Calculated properties

Within G₀W₀@r2SCAN, with spin-orbit coupling where it matters, at 300 K, chalcopyrite InLiSe2 is found to have a m*_DOS (holes, G0W0) of 0.92 m0.

Within G₀W₀@r2SCAN, with spin-orbit coupling where it matters, at 300 K, AlAsO4 in I-4 is found to have a m*_DOS (holes, G0W0) of 31.95 m0.

Within G₀W₀@r2SCAN, with spin-orbit coupling where it matters, at 300 K, titanite-type AlCaO5Ta is found to have a m*_DOS (holes, G0W0) of 5.70 m0.

Within G₀W₀@r2SCAN, with spin-orbit coupling where it matters, at 300 K, HfLi2O3 in Cmmm is found to have a m*_DOS (holes, G0W0) of 3.46 m0.

AgGaTe2 in I-42d was studied in G₀W₀@r2SCAN, with spin-orbit coupling where it matters, at 300 K, where its m*_DOS (holes, G0W0) equals 0.34 m0.

Mg2SeS in P-4m2 was studied in G₀W₀@r2SCAN, with spin-orbit coupling where it matters, at 300 K, where its m*_DOS (holes, G0W0) equals 1.32 m0.

Within G₀W₀@r2SCAN, with spin-orbit coupling where it matters, at 300 K, Ge3Mg2O8 in P4_332 is found to have a m*_DOS (holes, G0W0) of 15.14 m0.

Within G₀W₀@r2SCAN, with spin-orbit coupling where it matters, at 300 K, O5RbTaTi in Pnma is found to have a m*_DOS (holes, G0W0) of 18.38 m0.

zinc-blende AsGa in F-43m was studied in G₀W₀@r2SCAN, with spin-orbit coupling where it matters, at 300 K, where its m*_DOS (holes, G0W0) equals 0.61 m0.

HfSiO4 in I41/amd was studied in G₀W₀@r2SCAN, with spin-orbit coupling where it matters, at 300 K, where its m*_DOS (holes, G0W0) equals 3.65 m0.

Within G₀W₀@r2SCAN, with spin-orbit coupling where it matters, at 300 K, KO3V in Pbcm is found to have a m*_DOS (holes, G0W0) of 7.44 m0.

Within G₀W₀@r2SCAN, with spin-orbit coupling where it matters, at 300 K, Cd3SeTe2 in Cc is found to have a m*_DOS (holes, G0W0) of 0.62 m0.

Within G₀W₀@r2SCAN, with spin-orbit coupling where it matters, at 300 K, Ag2BGaS4 in I-4 is found to have a m*_DOS (holes, G0W0) of 2.03 m0.

Within G₀W₀@r2SCAN, with spin-orbit coupling where it matters, at 300 K, S2SeZn3 in Cc is found to have a m*_DOS (holes, G0W0) of 0.91 m0.

Ge4SSe3 in Pmn2_1 was studied in G₀W₀@r2SCAN, with spin-orbit coupling where it matters, at 300 K, where its m*_DOS (holes, G0W0) equals 0.86 m0.

Within G₀W₀@r2SCAN, with spin-orbit coupling where it matters, at 300 K, InS3Sc in Cmc2_1 (start: r²SCAN, carriers: holes) is found to have a m*_DOS (holes, G0W0) of 1.12 m0.